Simulation summary

Pd₂SbSr in No. 62 was studied in DFT-PBEsol, where its volume per atom equals 21.9 Å³/atom.

gamma-N₃Nb₄ was studied in DFT-HSE06, where its density of states within about 0.4 eV of the Fermi energy equals 0.310 states/eV per atom.

A (100)-oriented surface of CoNi₃ in No. 44 (3.7 Å film) was studied in DFT-PBEsol, where its mean NN distance equals 2.301 angstrom, its slab thickness between the outermost nuclei equals 2.285 angstrom and its shortest interatomic distance d_min equals 2.194 angstrom.

Co₂Ge₃La₄Si in No. 8 was studied in DFT-PBEsol, where its formation energy equals -0.67 eV atom⁻¹.

Within DFT-r2SCAN, a (100)-oriented film of Ag₃Sn (about 9 Å thick ({11-20} on the underlying hexagonal axes)) (remark: doubtful) is found to have a density of states within about 0.2 eV of the Fermi energy of 0.428 states/eV per atom.

Co₃La₇Y in No. 143 was studied in mBEEF, where its density of states within about 0.4 eV of the Fermi energy equals 1.103 states/eV per atom.

Within DFT-PBEsol, the Se_P defect in LaNiP in No. 194 (1 in 12) is found to have a density of states within about 0.4 eV of the Fermi energy of 0.591 states/eV per atom.

Within DFT-r2SCAN, the Al_Ni defect in trinickel silicide (Ni₃Si) in No. 194 (1 in 18) is found to have a density of states within about 0.4 eV of the Fermi energy of 0.589 states/eV per atom.

The Se_Cl defect (site 5 of 6) in AgCl₆Li₂Mn in No. 1 (16.7% Se) was studied in mBJ (remark: doubtful: the run may have ended in a false, metastable or unconverged electronic or spin state), where its net spin magnetic moment per cell equals 5 μ_B and its largest on-site spin moment equals 3.711 μ_B.

The (100) surface of Pt8In in I4/mmm (16.8 Å film) was studied in r2SCAN+SOC, where its calculated E_g equals 0.00 eV.

Within DFT-PBEsol, Y6Ru5Ag in Immm is found to have an incompressibility of 116 GPa.

A (010)-oriented surface of HfSe₃Tl₂ in No. 11 (7.9 Å film) was studied in DFT-r2SCAN, where its CBM depth below vacuum equals 3.39 eV.